Calculated properties

Compound	Case	Method	Remark	Result
hydroxylated α-Al2O3(1-102), with 4.1 terminal OH and 4.1 bridging OH per nm²	band of the rock of CH3 bonded to Si (mixed with the antisymmetric Si-C stretch of CH3 bonded to Si; the 3rd highest in wavenumber of 3 such; 2 modes per cell) at the reacting site after the step O-H* + SiMe3(NMe2) → O-SiMe3* + HNMe2, 1.2 nm² cell	r2SCAN+rVV10	such values missed their lab check in r2SCAN+rVV10; the product may have lower forms	harmonic vibrational frequency of the band's lowest mode 662 1/cm; harmonic frequency ω of the band's highest-frequency mode 678 1/cm
clean Mo(110)	band of the C-H stretch of CH bonded to two C and N (2 modes per cell) at the reacting site after the step SiH3(NiPr2) → SiH3* + NiPr2*, supercell cross-section 1.1 nm²	r2SCAN+rVV10	such values missed their lab check in r2SCAN+rVV10; the product may have lower forms	harmonic vibrational frequency of the band's lowest mode 2665 1/cm; harmonic frequency ω of the band's highest-frequency mode 2679 1/cm
clean Ru(0001)	band of the antisymmetric C-H stretch of CH3 bonded to N (2 modes per cell) at the reacting site after the step NMe2* → MeN=CH2* + H* (earlier: NMe2 is adsorbed alone), supercell cross-section 1.0 nm²	r2SCAN+rVV10	such values missed their lab check in r2SCAN+rVV10; the product may have lower forms	harmonic vibrational frequency of the band's lowest mode 3016 1/cm; harmonic frequency ω of the band's highest-frequency mode 3048 1/cm
α-cristobalite SiO2(101) surface with 4.9 single silanol groups per nm²	band of the rock of CH3 bonded to N (mixed with the antisymmetric N-C stretch of CH3 bonded to N; the 2nd highest in wavenumber of 3 such; 8 modes per cell) at the reacting site before the step O-Mo(NMe2)3* → O-MoH(NMe2)2* + MeN=CH2 (earlier: Mo(NMe2)4 binds at O-H and loses NMe2 as HNMe2), supercell cross-section 1.6 nm²	r2SCAN+rVV10	such values missed their lab check in r2SCAN+rVV10	harmonic vibrational frequency of the band's lowest mode 1045 1/cm; harmonic frequency ω of the band's highest-frequency mode 1144 1/cm; ω_harm for an E-field along the surface normal 1059 1/cm; harmonic wavenumber for an electric field parallel to the surface 1068 1/cm
clean Cu(111)	band of the skeletal bend at C bonded to Mo and O (mixed with the skeletal bend at Mo bonded to five C and four Cu; the highest in wavenumber of 3 such; 3 modes per cell) at the reacting site after the step Mo(CO)6 → Mo(CO)5* + CO*, supercell cross-section 0.9 nm²	r2SCAN+rVV10	such values missed their lab check in r2SCAN+rVV10; the product may have lower forms	harmonic vibrational frequency of the band's lowest mode 570 1/cm; harmonic frequency ω of the band's highest-frequency mode 589 1/cm
a-Si3N4 surface (4.3 NH2 nm⁻², 4.3 NH nm⁻²)	band of the scissor of NH2 bonded to Si (4 modes per cell) at the reacting site before the step N-H* + SiMe3(NMe2) → N-SiMe3* + HNMe2, supercell cross-section 1.2 nm²	r2SCAN+rVV10	such values missed their lab check in r2SCAN+rVV10; one small patch, and a learned potential made the glass	harmonic vibrational frequency of the band's lowest mode 1529 1/cm; harmonic frequency ω of the band's highest-frequency mode 1594 1/cm; ω_harm for an E-field along the surface normal 1566 1/cm; harmonic wavenumber for an electric field parallel to the surface 1539 1/cm
clean Al(111)	band of the Al-Cl stretch of Cl bonded to Al and Mo (the higher in wavenumber of 2 such; 2 modes per cell) at the reacting site after the step MoCl4* → MoCl3* + Cl* (earlier: MoCl5 dissociates at its bond to Cl), supercell cross-section 1.1 nm²	r2SCAN+rVV10	such values missed their lab check in r2SCAN+rVV10; the product may have lower forms	harmonic vibrational frequency of the band's lowest mode 421 1/cm; harmonic frequency ω of the band's highest-frequency mode 452 1/cm
p(2×2) asymmetric-dimer phase of bare Si(100)	band of the C-C stretch of CH3 bonded to C (mixed with the rock of CH3 bonded to C; the highest in wavenumber of 3 such; 3 modes per cell) at the reacting site after the step Hf(NEtMe)4 → Hf(NEtMe)3* + NEtMe*, supercell cross-section 1.2 nm²	r2SCAN+rVV10	the product may have lower forms	harmonic vibrational frequency of the band's lowest mode 1048 1/cm; harmonic frequency ω of the band's highest-frequency mode 1078 1/cm; ω_harm for an E-field along the surface normal 1065 1/cm; harmonic wavenumber for an electric field parallel to the surface 1056 1/cm